Calculated properties

Compound; Space group; Case; experiment; Method; Remark; Calculated band gap [eV]
In5GaSe6; Cm; +2% biaxial strain in the (001) plane, other dimensions held; -; r2SCAN+D3(BJ); -; 0.5
Pt3SSe3Te2; Cm; +1% biaxial strain in the (001) plane; -; rev-vdW-DF2; -; 0.0
ordered SnTe0.25S1.75; No. 156; under biaxial strain of +1.5% in the (0001) plane; -; r2SCAN+rVV10; -; 1.1
GaB2N2As; No. 42; at the lattice parameters of AlB2N2As; -; LAK; -; 1.0
MoRu6Co3; No. 156; under biaxial strain of +3% in the (10-10) plane; -; GGA-PBEsol; -; 0.0
Cu2SiTe3; No. 9; -; -; GGA-PBEsol; -; 0.2
MnGeBr4; C2/m; on the lattice of MnGeCl4; -; r2SCANh; -; 3.0
SrCu2O2; I41/amd; +1.5% uniaxial strain along [110]; unstrained SrCu2O2 (I41/amd): band gap = 3.3 eV (298 K); HSE; -; 3.2
Zr3NbAl2C2; No. 156; -; -; MN12-SX; -; 0.0
Ti2NbPt3; No. 38; -; -; r²SCAN; -; 0.0
AgInSn; No. 12; -1% strain applied along the [001] axis; -; HSE; doubtful: it relaxed to a cell whose proportions differ from the given one's by over 8%; 0.0
Pb3ZnS4; No. 215; -; -; B1WC; -; 0.9